When Fe 2-mer on Si(111) with a complete CH₃ termination of one CH₃ on every top Si atom (unreacted with the surface) is calculated with DFT-PBEsol (remark: the same calculation in r2SCAN+rVV10 missed its lab check; an atom lies within the surface; the lowest form lies wholly beneath the top layer; the flat form isn't level), the total energy difference, heaped or upright configuration minus flat-lying configuration is 1.48 eV.
We ran r2SCAN+rVV10 on Sb_6 on clean RuO₂(110) (unreacted with the surface) (remark: this method missed its lab check; a larger cell may hold a lower, longer shape; the slab's magnetism may be an artefact) and found that its total energy difference, heaped or upright configuration minus flat-lying configuration is 1.02 eV.
We ran HSE06+D3(BJ)//r2SCAN+rVV10 on a 4-atom Ag cluster on hydroxylated monoclinic HfO2(-111), with 2.3 terminal OH and 2.3 bridging OH per nm² (unreacted with the surface) (remark: the same calculation in r2SCAN+rVV10 missed its lab check) and found that its total energy difference, heaped or upright configuration minus flat-lying configuration is 0.35 eV.
When In_2 cluster on the clean W-terminated WC(0001) surface (unreacted with the surface) is calculated with RPBE (remark: the same calculation in r2SCAN+rVV10 missed its lab check), the total energy difference, heaped or upright configuration minus flat-lying configuration is 1.18 eV.